YAgCr2O8 (space group I-4) by r²SCAN => average atomic basin volume of silver from Bader analysis 15.8 Å3, average atomic basin volume of yttrium from Bader analysis 12.4 Å3, average atomic basin volume of chromium from Bader analysis 6.7 Å3, average atomic basin volume of oxygen from Bader analysis 12.8 Å3
CaSO4 (space group Pmn21) by r²SCAN => average atomic basin volume of calcium from Bader analysis 12.2 Å3, average atomic basin volume of sulfur from Bader analysis 3.4 Å3, average atomic basin volume of oxygen from Bader analysis 15.3 Å3
K2Na(O2)4 (space group P-1) by r²SCAN => average atomic basin volume of potassium from Bader analysis 19.3 Å3, average atomic basin volume of sodium from Bader analysis 7.8 Å3, average atomic basin volume of oxygen from Bader analysis 15.3 Å3
Cs2GeOS2 (space group C2/m) by r2SCAN+rVV10 => average atomic basin volume of cesium from Bader analysis 38.7 Å3, average atomic basin volume of germanium from Bader analysis 11.4 Å3, average atomic basin volume of oxygen from Bader analysis 19.1 Å3, average atomic basin volume of sulfur from Bader analysis 37.1 Å3
IrTe6Cl3 (space group R-3c) by r2SCAN+rVV10 => average atomic basin volume of iridium from Bader analysis 19.8 Å3, average atomic basin volume of tellurium from Bader analysis 29.8 Å3, average atomic basin volume of chlorine from Bader analysis 30.9 Å3
Sm(SO4)(OH) (space group P21/c) by r²SCAN => average atomic basin volume of samarium from Bader analysis 14.8 Å3, average atomic basin volume of hydrogen from Bader analysis 2.3 Å3, average atomic basin volume of sulfur from Bader analysis 3.3 Å3, average atomic basin volume of oxygen from Bader analysis 13.7 Å3
C10H12CuN8S2 (space group P21/c) by r2SCAN+rVV10 => average atomic basin volume of copper from Bader analysis 10.4 Å3, average atomic basin volume of carbon from Bader analysis 8.8 Å3, average atomic basin volume of nitrogen from Bader analysis 14.3 Å3, average atomic basin volume of hydrogen from Bader analysis 6.1 Å3, average atomic basin volume of sulfur from Bader analysis 31.2 Å3
BaMg2PtZn (space group I4mm) by r²SCAN => average atomic basin volume of barium from Bader analysis 27.4 Å3, average atomic basin volume of magnesium from Bader analysis 9.3 Å3, average atomic basin volume of platinum from Bader analysis 41.7 Å3, average atomic basin volume of zinc from Bader analysis 33.6 Å3